compound  system  functional  average length of the Ru–O bonds [Å]  shortest intermolecular O···H distance [Å]  smallest intermolecular H–H separation [Å]  shortest intermolecular C···H distance [Å]  shortest intermolecular Ru···C distance [Å]
solid Ru(C9H15O2)3 (C9H15O2 has SMILES CCCCC(C(C)=O)=C(C)[O-])  hypothetical molecular crystal isostructural with its cobalt counterpart, space group P1̄, 2 formula units per primitive cell  rev-vdW-DF2  1.995  2.31  2.18  2.79  4.36